At the r2SCAN+rVV10 level, GaS monolayer, free-standing, with one top-side S point vacancy and one Zr atom (at the top of the penetration barrier) shows a sheet distortion energy (E_dist) of 5.22 eV. At the r2SCAN+rVV10 level, Cs adatom on free-standing 1L 1H-MoSe2 with a MoSe6 nanopore (one Mo and all six Se bonded to it absent) (at the top of the penetration barrier) shows a sheet distortion energy (E_dist) of 0.26 eV.